Simulation summary

α-cristobalite SiO2(101) surface with 4.9 single silanol groups per nm², band of the Si-O stretch of OH bonded to Si (mixed with the motion of the slab's own bonds; the lower in wavenumber of 2 such; one mode per cell) at the reacting site after the step O-H* + HfCl4 → O-HfCl3* + HCl, lateral cell size 1.6 nm²; DFT-PBEsol (remark: the product may have lower forms); mean length of the stretching bonds 1.643 Å
outward diffusion of O at the Al-terminated RuAl(100) surface, 1.4 O atoms/nm², from its most stable site up to 2.15 Å deep to that on the surface; RPBE + harmonic transition-state theory on rescaled rev-vdW-DF2 geometries and vibrations (remark: not checked against measurements); log10 of the rate constant in s⁻¹ (200 °C) 10.0; log10 of the rate constant in s⁻¹ (300 °C) 10.6; log10 of the rate constant in s⁻¹ (400 °C) 10.9